LAK on r2SCAN geometries gives a Ga atom (bonded to 4 O; 3.32 Å from the defect) at an O vacancy holding two H (charge 0; as two H on metals; the missing O was bonded to 2 In and 2 Zn; nearest metals Zn at 2.1 Å, In at 2.2 Å, Zn at 2.6 Å, In at 3.2 Å and Ga at 3.4 Å) in InGaZnO4 (amorphous, low density, 5.24 g/cm³) (remark: such values missed their lab check; a learned potential made the glass; includes a lasting rearrangement of the glass) a quadrupole coupling C_Q of ⁷¹Ga of 33.5 MHz.